DFT results

compound; case; functional; remark; initial-state chemical shift of the O 1s binding energy from its mean in the defect-free film [eV]; initial-state O 1s core-level binding energy shift relative to the same atom in the defect-free structure [eV]
amorphous gallium zinc oxide with an atomic Ga:Zn ratio of 1:5; "O atom (bonded to 1 Ga and 3 Zn; 2.88 Å from the defect) at interstitial H (charge -1; as H on metal; nearest metals Zn at 1.6 Å, Zn at 1.8 Å, Zn at 2.6 Å, Ga at 2.9 Å and Zn at 3.2 Å)"; r²SCAN; "not checked against measurements; a learned potential made the glass; usually not the lowest form at this charge; without the cell's charged background, about 0.2 eV higher per unit of positive charge; with the core hole its sign may differ"; 0.48; -0.06